NiCu2Al3 in P4/mmm, on the lattice of PtCu2Al3 / DFT (PBE) / electronic DOS in a window of about ±0.2 eV centered on the Fermi energy 0.281 states/eV per atom
zincblende Sn₀.₅Ge₀.₅ / DFT (LDA) / shear modulus (VRH average) 37.18 GPa / Hill Young's modulus EH 91.26 GPa / ΔE relative to the WZ phase -16.33 meV atom⁻¹ / Hill-averaged Poisson ratio 0.227 / Vickers hardness (empirical model) 5.614 GPa / polycrystalline longitudinal sound velocity 4.251 km s⁻¹
Dy₂KRbS₄ in C2/m, biaxially strained by -3% in the (001) plane / DFT (PBE) / lattice constant a 14.78 Å / unit-cell edge length b 3.954 Å / c 7.190 Å / crystallographic density Dx 4.628 g/cm3 / average nearest-neighbor distance 2.845 Å / minimum first-shell coordination distance d_min of K 3.156 Å
C40 VSi₂ in P6₂22, biaxially strained by +2% in the (0001) plane / DFT (PBEsol) / lattice constant a 4.616 Å / c 6.280 Å / crystallographic density Dx 4.604 g/cm3 / average nearest-neighbor distance 2.474 Å / minimum first-shell coordination distance d_min of V 2.490 Å / d_max from V to its first coordination shell 2.696 Å; vs measured: unstrained VSi2 (C40, P6222): density = 4.71 g/cm³ (calculated from X-ray cell); unstrained VSi2 (hexagonal, P6222): a = 4.6, c = 6.4 Å